Computed values

## rocksalt MgO with 2 Mg replaced by Ba in a supercell of 16 formula units, one special quasirandom structure, stress-free
PBEsol results
remark: not checked against measurements; the rock-salt cell is partly reconstructed
energy relative to 0.875 rock-salt MgO + 0.125 rock-salt BaO: 377.0 meV per formula unit